Calculated properties

crystal, space group, theory, softest optical mode frequency at q = 0 (negative if unstable) [1/cm]
Ag1 Cd1 Li1 Se4 Si1, I-4, PET-OMat-S (machine-learned potential), 39.65